| crystal | space group | system | functional | remark | result |
|---|---|---|---|---|---|
| F interstitial in amorphous In-Ga-Zn-O (In:Ga:Zn = 3:1:1) | - | site where it relaxes to a fluoride ion in the -1 charge state, d(F–In) = 2.17, 2.29, 2.35 Å, E_F = E_C, μ_F = ½E(F2) | DD-PBE0 | a learned potential made the glass; not checked against measurements; one site in one model | formation energy (charge -1) -3.49 eV |
| interstitial H near the interface of nitrided SiO2 on 4H-SiC(11-20) | - | 4H-SiC side of interface 1, 3.7 Å deep, C_1Si_1 in the +1 state, Si_3 in the -1 state | TASK | one site in one model; a metastable level in HSE06; the same calculation in HSE06 missed its lab check | transition level above valence band of 4H-SiC (+1/0) 2.26 eV; transition level above valence band of 4H-SiC (0/-1) 0.85 eV |
| reaction of Al(CH3)(OH)2 with H2O to form Al(OH)3 and CH4 in the gas phase | - | - | PBE0-D3(BJ)//ωB97X-D3(BJ) | - | reaction enthalpy at 298 K -124.4 kJ/mol |
| monoclinic HfO2 | P21/c | La on Hf's site next to Nb on Hf's site, charge +1, spin 1/2, about C1 symmetry, nucleus: Hf with 7 O at 2.03 to 2.28 Å, 2.21 Å from the atom with the most spin | HSE06 hybrid DFT | the isotropic part lacks core polarization | isotropic ¹⁷⁷Hf hyperfine coupling a 2.20 MHz; axial ¹⁷⁷Hf hyperfine coupling b (A∥ = a + 2b) 2.81 MHz |
| gas-phase dissociative electron attachment e⁻ + AlCl2(OPh) → AlCl2 + OPh⁻ | - | - | CCSD(T)//ωB97X-D3(BJ) | not checked against measurements | thermochemical threshold energy at 0 K 1.94 eV |
| wurtzite AlN | - | (Be_Al–Mg_Al) defect complex, Q = -1, S = 1/2, point group ~Cs | HSE06 hybrid DFT | - | net spin on all the Al atoms 0.00 electrons; net spin on all the Be atoms -0.01 electrons; net spin on all the Mg atoms 0.03 electrons; net spin on all the N atoms 0.97 electrons |
| amorphous In-Ga-Zn oxide (In:Ga:Zn = 1:3:6) | - | O atom (neighbours Ga at 1.83 Å (which has 4 O), Ga at 1.84 Å (4 O), Zn at 1.99 Å (4 O)), defect-free, quenched sample 7 | HSE06 ΔSCF on r²SCAN geometries | not checked against measurements; a learned potential made the glass | core-level O 1s binding-energy shift (relative to its element's mean in the defect-free film) 0.16 eV |
| Au substituting for Si, plus added H, near the interface of the HfO2/SiO2 stack on Si0.75Ge0.25(001) strained to Si | - | distance into Si0.75Ge0.25 from interface 1: 3.0 Å (upper (001) face of Si0.75Ge0.25, SiO2 overlayer) | HSE06 hybrid DFT | one site in one model; not checked against measurements | transition level above valence band of Si0.75Ge0.25 (0/-1) 0.53 eV |
| amorphous In-Ga-Zn-O (In:Ga:Zn = 10:1:1) | - | O atom (bonded to 3 In and 1 Zn; 3.37 Å from the defect) at an O vacancy holding one H (charge +1; as H on metal; the missing O was bonded to 4 In; nearest metals In at 2.0 Å, In at 2.5 Å, In at 2.6 Å, In at 3.4 Å and In at 4.2 Å) | r2SCAN meta-GGA | such values missed their lab check; a learned potential made the glass | quadrupole coupling C_Q of ¹⁷O 4.85 MHz; field-gradient asymmetry η 0.26 |
| gaseous SnI2 | - | name: tin diiodide | binary-encounter-Bethe (BEB) theory on G0W0 levels//ωB97X-D3(BJ) | not checked against measurements | total electron-impact ionization cross section at 10 eV 0.467 Å²; total electron-impact ionization cross section at 12 eV 2.64 Å²; total electron-impact ionization cross section at 15 eV 6.00 Å²; total electron-impact ionization cross section at 20 eV 10.2 Å²; total electron-impact ionization cross section at 30 eV 14.5 Å²; total electron-impact ionization cross section at 50 eV 16.3 Å² |
| Br-terminated Si(001)-(2×1) | - | neutral Bi atom on Si's site, lateral cell area of 2.36 nm² | HSE06-D3(BJ)//r²SCAN+rVV10 | r2SCAN+rVV10 missed its lab check; its electronic state is in doubt | segregation energy from the ninth atomic layer to the top atomic layer (negative if favourable) -0.41 eV; segregation energy from the ninth atomic layer to the second atomic layer (negative if favourable) -0.22 eV; segregation energy from the ninth atomic layer to the third atomic layer (between the dimer rows) (negative if favourable) -0.14 eV; segregation energy from the ninth atomic layer to the third atomic layer (under a dimer row) (negative if favourable) 0.05 eV; segregation energy from the ninth atomic layer to the fourth atomic layer (between the dimer rows) (negative if favourable) -0.18 eV; segregation energy from the ninth atomic layer to the fourth atomic layer (under a dimer row) (negative if favourable) 0.11 eV |
| zinc blende AlN with C on 4.17% of the anion sites and O on 4.17% of the anion sites | - | supercell of Al48C2N44O2, σ_ij = 0 for all components | r2SCAN meta-GGA | not checked against measurements | energy relative to the wurtzite phase 48.8 meV per formula unit |